We ran HSE06 ΔSCF on r2SCAN+rVV10 geometries on a surface O atom (bonded to H and Hf, and to In of the adsorbate; 0.1 Å above the adsorbate-free surface's top heavy atom) beside intact adsorbed InMe3 on hydroxylated monoclinic HfO2(-111) surface (2.3 terminal OH/nm², 2.3 bridging OH/nm²) (coverage 0.76 × 10¹⁴ cm⁻²) (remark: its lab check passed, but had no case like this) and found that its O 1s core ionization energy (relative to the vacuum level of the surface with no adsorbate, calibrated using one experimental peak) is 536.42 eV and its O 1s core-level shift with respect to the substrate line is 1.23 eV.

When a surface O atom (bonded to Si, and to Al of the adsorbate; 1.7 Å below the adsorbate-free surface's top heavy atom) beside reacted AlCl3 (split into AlCl2 (on O) and Cl (on Si)) on dried amorphous SiO2, with strained, exposed Si and 1.4 free OH per nm² (coverage 0.69 per nm²) is calculated with PBEsol ΔSCF on r2SCAN+rVV10 geometries (remark: its lab check passed, but had no case like this; one small patch, and a learned potential made the glass; the surface is metastable, as it has a lower form; other products may be lower), the O 1s core ionization energy (relative to the vacuum level of the surface with no adsorbate, calibrated using one experimental peak) is 537.08 eV and the O 1s core-level shift with respect to the substrate line is -1.10 eV.